Computed values

alpha-PdCl2(110), reaction Pd(PMe3)* + 2 Cl* → Pd vacancy + PdCl2(PMe3)(g) at a top Pd atom (originally bonded to 4 Cl), 1.55 nm² cell
functional: r2SCAN+rVV10
remark: not checked against measurements
desorption energy of the etch product: 3.47 eV

am-SiO2 with a surface OH concentration of 4.1 per nm², C atom (in a molecule with no bond to the surface; bonded to 3 H and C; one of 2 alike) of intact adsorbed SiMe3(NEt2), coverage 0.69 per nm²
functional: r2SCAN ΔSCF on r2SCAN+rVV10 geometries
remark: its lab check passed, but had no case like this; one small patch, and a learned potential made the glass; the surface is metastable, as it has a lower form; at best metastable, as a reacted form is lower
core-level C 1s binding energy (from the vacuum level of the adsorbate-free surface, calibrated to one measured line): 290.72 eV

amorphous InGaZnO_x (In/Ga/Zn molar ratio 2/1/1), In atom (bonded to 6 O at 2.16 to 2.26 Å), defect-free, quenched sample 6
functional: r2SCAN with semicore states
remark: such values missed their lab check, which had only other elements; a learned potential made the glass
quadrupole coupling C_Q of ¹¹⁵In: 154 MHz

Ti7O13 in P-1
functional: rev-vdW-DF2
remark: not checked against measurements; has imaginary modes; open d shells are described poorly without a U
harmonic free energy of formation at 200 °C (from solid Ti and O2 gas at 1 bar): -2.886 eV/atom
harmonic free energy of formation at 300 °C (from solid Ti and O2 gas at 1 bar): -2.826 eV/atom
harmonic free energy of formation at 400 °C (from solid Ti and O2 gas at 1 bar): -2.767 eV/atom

Al3Cu2 in No. 164, Cu-on-Al antisite, site of multiplicity 2 and symmetry 3m.
functional: DFT (r2SCAN)
relaxation volume (135-site supercell): -4.1 Å³
Bader charge of the antisite Cu atom: -0.32 e

InGaZnO4 in the amorphous state, O atom (neighbours Zn at 2.09 Å (which has 3 O), In at 2.10 Å (6 O), In at 2.25 Å (5 O), In at 2.33 Å (6 O); 2.57 Å from the defect) at an O vacancy (charge 0; the missing O was bonded to 1 In, 1 Ga and 2 Zn; nearest metals Zn at 1.5 Å, Ga at 2.0 Å, Zn at 2.3 Å, In at 2.9 Å and Ga at 3.3 Å), 1 eV broadening, energy scale calibrated to ZnO's measured peak
functional: r2SCAN with half a core hole
remark: not checked against measurements; a learned potential made the glass
peak cross-section of the O K-edge absorption (1st of 3 peaks): 1.02 Mb
peak cross-section of the O K-edge absorption (2nd of 3 peaks): 1.04 Mb
peak cross-section of the O K-edge absorption (3rd of 3 peaks): 0.76 Mb

Al3Ni5 in No. 65, Ni-on-Al antisite, the 2b Al site, with the a axis shorter than b
functional: PBEsol + dilute-defect thermodynamics
remark: not checked against measurements
effective formation energy at low temperature (stoichiometric crystal): 0.46 eV

outward migration of nitrogen at Ru(0001), the most weakly bound atom of an adsorbed layer of 10.5 N atoms/nm² (6 per cell), with the others left on the surface, from its most stable site 2.15 to 4.3 Å deep to that up to 2.15 Å deep
functional: r2SCAN+rVV10 on rescaled rev-vdW-DF2 geometries
remark: not checked against measurements
overall barrier (without zero-point energy): 1.16 eV

amorphous InGaZnO_x (In/Ga/Zn molar ratio 4/2/3), Zn atom (bonded to 4 O; 2.34 Å from the defect) at interstitial H (charge +1; as a hydroxyl; nearest metals Zn at 2.3 Å, Zn at 2.4 Å, Zn at 2.8 Å, In at 2.9 Å and Zn at 2.9 Å)
functional: DFT (r2SCAN)
remark: such values missed their lab check; a learned potential made the glass
quadrupole coupling C_Q of ⁶⁷Zn: 10.4 MHz
field-gradient asymmetry η: 0.85

reaction Cu(CH3C(O)CHC(CH2)O)(acac)* → Cu(acac)* + CH3C(O)CHC(CH2)O* on Al-terminated θ-CuAl2(001), acac: acetylacetonate
functional: optB88-vdW//rev-vdW-DF2
remark: this method puts whole depositions too far uphill; the surface itself rearranges; a bond is so stretched that an adsorbate may be little more than its pieces
reaction energy (each species adsorbed separately): -1.05 eV

aluminum- and titanium-doped Pca2_1 HfO2 with the two dopants on 12.5% and 6.25% of the cation sites respectively and 3.12% of the O sites vacant for charge compensation, stress-free, one quasi-random Hf26Al4Ti2O62 cell, uniform polarization reversal with the polar and spacer layers swapping roles
functional: r2SCAN+rVV10
remark: the polar phase is strongly distorted
mean travel of the anions relative to the cations: 0.446 Å
effective charge of an anion over its travel: -1.96 e

bixbyite indium oxide, O self-interstitial, charge 0, atom: In with 7 O at 2.16 to 2.24 Å, 2.2 Å from the defect
functional: PBEsol ΔSCF on r2SCAN geometries
remark: such values missed their lab check, which had only other elements
core-level In 3d binding-energy shift (relative to the same site in the perfect crystal): -0.04 eV
core-level In 3d binding-energy shift (relative to the mean over In's sites in the perfect crystal): -0.03 eV

gaseous BCl2(OH2), name: aquadichloroboron
functional: CCSD(T)//ωB97X-D3(BJ)
remark: not checked against measurements
vertical ionization energy: 7.34 eV
adiabatic ionization energy: 5.68 eV
vertical electron affinity: 0.30 eV
adiabatic electron affinity (the anion is in loosely held pieces): 1.68 eV
anion vertical detachment energy (the anion is in loosely held pieces): 2.71 eV

β-gallium oxide in No. 12, B-for-Ga substitution adjacent to a missing Ga atom, in the lowest form on its migration path
functional: DFT (PBEsol)
remark: a rival form or path lies close; not checked against measurements
relaxation volume (charge -3, Fermi level at the valence band top): 1.1 Å³
relaxation volume (charge -3, Fermi level at the conduction band bottom): -20.8 Å³

slab model of the tetragonal Hf0.5Zr0.5O2 (100) surface (P42/nmc, free-standing, 8 cation layers), indexed on a 3.6 × 3.6 × 5.2 Å cell, Hf and Zr in alternate planes, with 1 × (O replaced by NH) on each face per 37 Å² cell
functional: r2SCAN+rVV10
remark: not checked against measurements; the film left that phase as it relaxed, and what it became depends on the search; sensitive to the arrangement of H; the k-mesh can miss a band edge
ionisation energy (mean of both faces): 5.28 eV
electron affinity (mean of both faces): 1.56 eV
theoretical band gap (counting any surface states): 3.7 eV

amorphous Al2O3 film surface with an areal OH density of 7.2/nm², reaction O-H* + TiCl4 → O-TiCl3* + HCl, 1.11 nm² cell, gas at 10 Pa
functional: transition-state theory on ωB97M-V//r2SCAN+rVV10
remark: r2SCAN+rVV10 missed its lab check on sticking probabilities; one patch of a glass that a learned potential made; other bonds change too; the slab has a lower form; with estimated vibrations
log10 of the net rate per site in s⁻¹, ignoring competing reactions (150 °C): 4.2
log10 of the net rate per site in s⁻¹, ignoring competing reactions (250 °C): 4.2
log10 of the net rate per site in s⁻¹, ignoring competing reactions (350 °C): 4.2
log10 of the net rate per site in s⁻¹, ignoring competing reactions (450 °C): 4.1

decomposition SiF2I2* → SiFI2* + F* over MnP-structured RhSi (011), Si termination, axes b < a < c
functional: harmonic transition-state theory on RPBE//rev-vdW-DF2
remark: the path may rise further; only an estimate, as no saddle converged; further bonds break past the saddle
log10 of the backward rate constant in s⁻¹ (300 °C, per site at unit coverages): -2.1
log10 of the reaction probability per collision from the gas (300 °C): -10.5

diamond-cubic Ge in Fd-3m, interstitial H, at the measured lattice, charge +1, D3d symmetry, local vibrational mode: the highest of 2, an asymmetric Ge-H-Ge stretch
functional: DFT (r2SCAN)
share of the mode's kinetic energy (on the defect's H): 0.99
angle of the motion from a ⟨111⟩ direction (for the defect's H): 0 degrees

bare W(110) slab, C atom (in CO; bonded to O, and to 3 W of the surface) of reacted W(CO)6 (split into C5O5W (on W) and CO (on W)), coverage 0.88 per nm²
functional: PBEsol ΔSCF on r2SCAN+rVV10 geometries
remark: its lab check passed, but had no case like this; other products may be lower
core-level C 1s binding energy (from the Fermi level, calibrated to one measured line): 284.99 eV

amorphous InGaZnO_x (In/Ga/Zn molar ratio 1/4/1), O atom (bonded to 2 Ga and 1 Zn; 2.80 Å from the defect) at interstitial H (charge -1; as a hydroxyl; nearest metals Ga at 2.4 Å, Zn at 2.5 Å, Zn at 2.5 Å, Ga at 2.8 Å and In at 3.0 Å)
functional: HSE06 on r2SCAN geometries
remark: such values missed their lab check; a learned potential made the glass; it may ionize in a larger cell; metals trap two of the electrons, and in HSE06 such forms are almost never as stable as charge +1
quadrupole coupling C_Q of ¹⁷O: 6.01 MHz

gas-phase ligand exchange Mo((CH3)3CN)2(N(CH3)2)2 + Si2H6 → MoH((CH3)3CN)2(N(CH3)2) + CH3N(CH3)SiH2SiH3
functional: transition-state theory with Eckart tunneling on ωB97M-V//ωB97X-D3(BJ)
remark: not checked against measurements
log10 of the reaction probability per collision (100 °C, high-pressure limit): -13.6
log10 of the reaction probability per collision (200 °C, high-pressure limit): -12.3
log10 of the reaction probability per collision (300 °C, high-pressure limit): -11.4
log10 of the reaction probability per collision (400 °C, high-pressure limit): -10.8

amorphous HfO2 film surface with an areal OH density of 6.7/nm², full inhibitor layer of trichloro(propyl)silane (bound by Si(nPr)Cl3 + H* → SiC3H7Cl2* + HCl), 1.19 nm² cell, 2.5 molecules per nm²
functional: rev-vdW-DF2//r2SCAN+rVV10
remark: r2SCAN+rVV10 missed its lab check on layers' densities and losses; one patch of a glass that a learned potential made
mean reaction energy per molecule: -0.66 eV
reaction energy of putting back the most weakly held molecule: -0.45 eV

anatase TiO2 with 4 interstitial H and 1 Ti vacancy in 8 formula units, lowest arrangement found, stress-free, space group P1, the ideal anatase cell's axes a ≤ b, single domain at 0 K and fixed strain
functional: r2SCAN+rVV10 with PBEsol's Born charges and ε∞
remark: this method missed its lab check
permittivity between fields of ±1 MV/cm (along a): 44.6
polarization induced by 1 MV/cm (along a, in the stiffer sense): 3.80 μC/cm²
energy density stored at 1 MV/cm (along a, in the stiffer sense): 1.89 J/cm³
polarization induced by 1 MV/cm (along a, in the softer sense): 3.93 μC/cm²
energy density stored at 1 MV/cm (along a, in the softer sense): 1.96 J/cm³

beta-silicon nitride in No. 176, Pt interstitial, charge -1, spin 1/2, about C3h symmetry, nucleus: N with 3 Si at 1.74 to 1.77 Å, 2.55 Å from the atom with the most spin, mean of 3 alike
functional: hybrid DFT (HSE06)
remark: this charge is never the stable one
net p spin on the atom (in its PAW sphere): 0.053 electrons

the aqueous cleavage of the Al-N bond of Al(OH)2(H2O)-NHAl(OH)2(H2O) (a cluster model of AlN) by water (helped by NH3), 3 further explicit waters, etchant at 1 mol/L, hydrolysis
functional: ωB97M-V/C-PCM//B3LYP-D4
remark: this method missed its lab check; the metal has fewer neighbors than in many solids, so may react far more easily than its film; the metal may hold too few waters; ωB97M-V's barriers on metals are below measured ones; forms with a further bridge, which can be much lower, were left out
Gibbs energy barrier at 25 °C (largest rise from the reactants or any minimum reached first): 43.8 kJ/mol
log10 of the Eyring rate per bond in s⁻¹ (25 °C, 1 mol/L of etchant): 5.1

reaction 7 Al(CH3CH(CH2)CH3)3(g) + TiCl4(g) → Al3Ti(s) + 4 Al(CH3CH(CH2)CH3)2Cl(g) + 13 CH3C(CH2)CH3(g) + 13/2 H2(g)
functional: rev-vdW-DF2
remark: this method missed its lab check, putting depositions too far uphill
electronic reaction energy: 7.41 eV
reaction free energy with each gas at 1 bar (200 °C): -5.48 eV
reaction free energy with each gas at 1 bar (300 °C): -7.78 eV
reaction free energy with each gas at 1 bar (400 °C): -10.09 eV

a-In-Zn-O (cation ratio In:Zn = 1:1), O atom (bonded to 3 In and 1 Zn; 2.83 Å from the defect) at an O vacancy (charge +2; the missing O was bonded to 2 In and 2 Zn; nearest metals Zn at 2.3 Å, In at 2.5 Å, In at 2.7 Å, Zn at 3.1 Å and Zn at 3.2 Å)
functional: DFT (r2SCAN)
remark: such values missed their lab check; a learned potential made the glass
quadrupole coupling C_Q of ¹⁷O: 2.27 MHz
field-gradient asymmetry η: 0.80

SiOCN (amorphous, 11 at% H, model formula Si40O40N18C10H14), one Ne atom, at one cell's bottleneck, in a ring of 7 Si, 2 N and 5 O atoms, centred 1.73 Å from the nearest atom of the undisturbed glass, closest contact Ne to O 2.31 Å
functional: transition-state theory on r2SCAN+rVV10
remark: not checked against measurements; the glass is a bond-switching model; uncertain by an order of magnitude or more; a real film may be far more permeable
log10 of the permeability in mol/(m s Pa) (that cell's, dilute gas, 25 °C): -31.3
log10 of the permeability in mol/(m s Pa) (that cell's, dilute gas, 200 °C): -24.9
log10 of the permeability in mol/(m s Pa) (that cell's, dilute gas, 400 °C): -21.7

the gas-phase dissociative electron attachment e⁻ + WCl5(NCO) → WCl4(NCO) + Cl⁻
functional: B2GP-PLYP-D3(BJ)//ωB97X-D3(BJ)
remark: not checked against measurements
thermochemical threshold energy at 0 K: -1.06 eV

Ir3 cluster on Mo(110), unreacted with the surface
functional: r2SCAN+rVV10
remark: this method missed its lab check
energy of the heaped or upright form less the flat-lying form: 3.30 eV

SiMe3(NHSiMe3) adsorbed on bare Ir(111), coverage 0.98 per nm², intact
functional: r2SCAN+rVV10
remark: at best metastable, as a reacted form is lower in r2SCAN+rVV10
shortest bond from adsorbate H to surface Ir: 2.11 Å
largest change in C-H bond length on adsorption: 0.024 Å
largest change in Si-C bond length on adsorption: 0.013 Å

gaseous W(C16H20)H2 (C16H20 has SMILES CC(C)(c1ccc[cH-]1)C(C)(C)c1ccc[cH-]1), from the crystal with space group C2/c, 4 formula units per primitive cell, hypothetical packing copied from the Mo analogue
functional: rev-vdW-DF2
dipole moment: 2.44 D
mean W-C bond length: 2.284 Å